r2SCAN+D3(BJ)-ATM run on Mo₂V₂S₅Se₃ [P1], In dopant on a Mo site (next to 3 S and 3 Se), 1 in 4 (remark: doubtful: the cells may be in different spin or electronic states, so their differences needn't come from the stated change) finished: density of electronic states g(E) within roughly 0.4 eV on either side of the Fermi level = 0.472 states/eV per atom
r²SCAN run on Mg4RhCu3 [P4/mmm], neutral Rh-on-Cu antisite (site 1 of 3), 32-atom cell finished: density of electronic states g(E) within roughly 0.4 eV on either side of the Fermi level = 0.378 states/eV per atom
BEEF-vdW run on MgHf₃Pd₄ [P4/mmm], neutral interstitial N atom, 32-atom cell finished: density of electronic states g(E) within roughly 0.4 eV on either side of the Fermi level = 0.775 states/eV per atom
vdW-DF3-opt2 run on Ca₂Pd₃Ag [R3̄m], neutral vacancy on the Pd sublattice, 24-atom cell finished: density of electronic states g(E) within roughly 0.4 eV on either side of the Fermi level = 0.417 states/eV per atom
r²SCAN run on Ta5C2N3 [Cm], neutral C vacancy (site 1 of 2), 30-atom cell finished: density of electronic states g(E) within roughly 0.4 eV on either side of the Fermi level = 0.403 states/eV per atom
GGA-PBEsol run on Ta₄FeRh [P4/mcc] finished: density of electronic states g(E) within roughly 0.4 eV on either side of the Fermi level = 0.945 states/eV per atom, shear modulus (VRH average) = 64.45 GPa, aggregate Young's modulus Y (VRH) = 177.4 GPa, elastic constant C11 = 336.6 GPa, elastic constant C12 = 218.2 GPa, elastic constant C13 = 165.0 GPa
GGA-PBEsol run on Zr₈Zn₇Cu [Fd3̄m], far pair finished: density of electronic states g(E) within roughly 0.4 eV on either side of the Fermi level = 0.672 states/eV per atom
HSE run on Sc₆P₂Te₃S [P1̄] finished: density of electronic states g(E) within roughly 0.4 eV on either side of the Fermi level = 0.346 states/eV per atom
r²SCAN run on V₄Mn₇NiGa₄ [P4̄3m] (remark: doubtful) finished: density of electronic states g(E) within roughly 0.4 eV on either side of the Fermi level = 0.610 states/eV per atom, spin polarization around the Fermi energy = -13.64 %, highest spin moment of any atom = 3.321 μB, mixing energy relative to VMn₂Ga and VNi₂Ga in the Fm3̄m structure = 21.16 meV per atom
r2SCAN+rVV10 run on Ba3Sr3Ca8 [P-1], neutral Ca vacancy (next to 2 Ba, 6 Ca and 4 Sr), 28-atom cell finished: density of electronic states g(E) within roughly 0.4 eV on either side of the Fermi level = 1.278 states/eV per atom
r²SCAN run on Zr₃In₂Al [P4/mmm], Sn dopant on an Al site, 1 in 4 finished: density of electronic states g(E) within roughly 0.4 eV on either side of the Fermi level = 0.600 states/eV per atom
HSE run on Hf₄C₃Sb [P6₃/mmc], neutral vacancy on the C sublattice (site 1 of 2), 48-atom cell finished: density of electronic states g(E) within roughly 0.4 eV on either side of the Fermi level = 0.302 states/eV per atom
r2SCAN+SOC run on D022 VAl₃ [I4/mmm], Pb dopant on an Al site (site 1 of 2), 1 in 27 finished: density of electronic states g(E) within roughly 0.4 eV on either side of the Fermi level = 0.243 states/eV per atom
r²SCAN run on FePt₅ [C2/m] finished: density of electronic states g(E) within roughly 0.4 eV on either side of the Fermi level = 0.867 states/eV per atom, highest spin moment of any atom = 3.503 μB
GGA-PBEsol run on Y₂PtNiC [P4/mmm] finished: density of electronic states g(E) within roughly 0.4 eV on either side of the Fermi level = 0.496 states/eV per atom
rev-vdW-DF2 run on Nb2AgF12 [P-1] finished: density of electronic states g(E) within roughly 0.4 eV on either side of the Fermi level = 0.206 states/eV per atom